Simulation summary

Q: What does DFT-PBE give for Sc₂GeSiO₇ (space group No. 8) (+1.6% biaxial strain in the (010) plane)?
A: The V/N is 12.5 Å³/atom.